Computed values

The (110) face of ScAg$_2$ [#139] (10.1-Å-thick slab) was studied in DFT (PBE), where its specific surface energy equals 1.07 J/m2.
The (11$\bar{2}$0) face of NiFe [#187] (4.9-Å-thick slab) was studied in MACE-MPA-0 (machine-learned potential), where its specific surface energy equals 2.39 J/m2.
Ga4InAlP4As2 (010) [Cm, no. 8] (film 17.8 angstroms in thickness) was studied in r2SCAN meta-GGA (remark: doubtful: it includes the strain energy of another functional's geometry), where its specific surface energy equals 0.86 J/m2.
Within PBEsol+D3, the (010) face of CaPbF$_4$ [#11] (7.5-Å-thick slab) (remark: doubtful: it includes the strain energy of another functional's geometry) is found to have a specific surface energy of 0.69 J/m2.
Within PET-OMat-S (machine-learned potential), the (10$\bar{1}$0) face of CoAg [#166] (3.9-Å-thick slab) is found to have a specific surface energy of 1.15 J/m2.
The (100) surface of FeB-type TiSi [Pnma] (13.1 Å film) was studied in r2SCAN meta-GGA (remark: doubtful: it includes the strain energy of another functional's geometry), where its specific surface energy equals 2.44 J/m2.
Within DFT (PBE), the (010) face of CoNiGeSi [#31] (5.3-Å-thick slab) is found to have a specific surface energy of 1.96 J/m2.
Within SevenNet-0 (machine-learned potential), the (001) face of WMo$_2$Si$_6$ [#21] (13.2-Å-thick slab) is found to have a specific surface energy of 0.94 J/m2.
The (11$\bar{2}$0) face of PdInSn$_2$ [#164] (8.9-Å-thick slab) was studied in PET-OMat-S (machine-learned potential), where its specific surface energy equals 0.45 J/m2.
Within DFT (PBEsol), the (110) face of α-WB [#141] (4.4-Å-thick slab) is found to have a specific surface energy of 2.78 J/m2.
Within DFT (PBEsol), the (010) face of MnP-type PdSi [#62] (3.5-Å-thick slab) is found to have a specific surface energy of 1.56 J/m2.
Within DFT (PBEsol), the (100) face of CaPd$_2$Si$_2$ [#139] (6.2-Å-thick slab) is found to have a specific surface energy of 1.35 J/m2.